Computed values

A surface W atom (bonded to 10 W, and to Cl of the adsorbate; level with the adsorbate-free surface's top heavy atom; one of 2 alike) beside reacted ClF3 (split into Cl (on W) and 3 × F (on W)) on clean W(110) surface (coverage 0.88 per nm²) was studied in RPBE ΔSCF on r2SCAN+rVV10 geometries (remark: its lab check passed, but had no case like this; other products may be lower), where its W 4f7/2 core-electron binding energy (CEBE) from EF on a scale anchored to one measured line equals 31.21 eV and its W 4f7/2 relative binding energy (substrate line set to zero) equals -0.18 eV.